First-principles data

With PBEsol+U, we obtain for Hg substituting for In in wolframite-type InVO4 (space group P2/c) (1 in 4) (remark: doubtful: the moment doesn't fit the electron count, so bands are partly filled on this k-mesh) a total spin magnetic moment of the cell of 0.734 μ_B and a highest spin moment of any atom of 0.106 μ_B.